Compound  Functional  Remark  Result
cubic HfN(100)/hexagonal AlN(10$\bar{1}$0) junction  r2SCAN+rVV10  this method failed a lab check: work of separation  work per unit area to separate the interface into two free surfaces 1.94 J m⁻²
Pt(001) on CoO-ended PtCoO2(01−11) (delafossite structure)  r2SCAN+rVV10  -  reversible work per unit area to separate the interface into two free surfaces 2.91 J m⁻²; work of adhesion (lesser of the work of separation and twice the metal surface energy) 2.91 J m⁻²; contact angle θ 80 deg; interface distance d$_{int}$ 1.29 Å
cubic AlP(110)/rhombohedral CsICl$_2$(01$\bar{1}$2) junction  r2SCAN+rVV10  -  work per unit area to separate the interface into two free surfaces 0.77 J m⁻²; d$_{min}$ (film–substrate) 2.13 Å; interfacial dipole -0.60 eV
P3121 BaZnO2(10-10) on Fm-3m NaI(110)  r2SCAN+rVV10  -  work per unit area to separate the interface into two free surfaces 0.72 J m⁻²; d$_{min}$ (film–substrate) 2.23 Å; interfacial dipole 0.05 eV
Pnma GeS(100) on Pnma BiF3(100)  r2SCAN+rVV10  -  work per unit area to separate the interface into two free surfaces 0.47 J m⁻²; d$_{min}$ (film–substrate) 2.75 Å; interfacial dipole -0.23 eV
ferroelectric orthorhombic ZrO$_2$(110)/cubic Y$_2$O$_3$(110) junction  r2SCAN+rVV10  -  work per unit area to separate the interface into two free surfaces 3.02 J m⁻²; d$_{min}$ (film–substrate) 2.08 Å; interfacial dipole 1.38 eV
cubic ZrRu(110)/trigonal Se(10$\bar{1}$0) junction  r2SCAN+rVV10  this method failed a lab check: work of separation  work per unit area to separate the interface into two free surfaces 3.14 J m⁻²
orthorhombic MoP$_2$(010)/chalcopyrite MgGeP$_2$(110) junction  r2SCAN+rVV10  this method failed a lab check: work of separation  work per unit area to separate the interface into two free surfaces 1.09 J m⁻²
fcc Ag(111)/tetragonal MoO$_2$(101) junction  r2SCAN+rVV10  -  work per unit area to separate the interface into two free surfaces 1.33 J m⁻²; d$_{min}$ (film–substrate) 2.46 Å
cubic IrP$_3$(100)/orthorhombic SrBi$_2$Ta$_2$O$_9$(100) junction  r2SCAN+rVV10  -  work per unit area to separate the interface into two free surfaces 1.76 J m⁻²; d$_{min}$ (film–substrate) 1.60 Å; interfacial dipole 1.22 eV
spinel ZnAl$_2$S$_4$(110)/cubic SrTiO$_3$(110) junction  r2SCAN+rVV10  -  work per unit area to separate the interface into two free surfaces 0.90 J m⁻²; d$_{min}$ (film–substrate) 1.73 Å; interfacial dipole 0.42 eV
hexagonal GdInO$_3$(10$\bar{1}$0)/orthorhombic Ag$_2$GeS$_3$(010) junction  r2SCAN+rVV10  -  work per unit area to separate the interface into two free surfaces 1.11 J m⁻²; d$_{min}$ (film–substrate) 1.80 Å; interfacial dipole -1.44 eV